DFT results

r2SCAN+rVV10 predicts that CsCu2NbTe4 [#33] has a volume of 31.7 Å³/atom.
HSE06 predicts that ZnInAsSe [I212121] has a calculated band gap of 1.10 eV.